{"compound": "YB6", "space_group": "Pm-3m", "system": "-2% biaxial strain in the (110) plane", "method": "r2SCAN meta-GGA", "density of electronic states g(E) within roughly 0.2 eV on either side of the Fermi level [states/eV per atom]": 0.114, "energy relative to the unstrained structure [meV per atom]": 8.263, "⟨σ∥⟩ (tension positive) [GPa]": -6.850}
{"compound": "ZrPtGe2", "space_group": "No. 129", "method": "TM", "density of electronic states g(E) within roughly 0.2 eV on either side of the Fermi level [states/eV per atom]": 0.465}
{"compound": "TaCo2Al5", "space_group": "I4/mmm", "method": "TM", "density of electronic states g(E) within roughly 0.2 eV on either side of the Fermi level [states/eV per atom]": 0.178}
{"compound": "Hf3Zr3CoBi2", "space_group": "No. 189", "system": "(0001) in-plane biaxial strain of +0.5%", "method": "r2SCAN meta-GGA", "density of electronic states g(E) within roughly 0.2 eV on either side of the Fermi level [states/eV per atom]": 0.649, "energy relative to the unstrained structure [meV per atom]": 0.594, "⟨σ∥⟩ (tension positive) [GPa]": 1.056}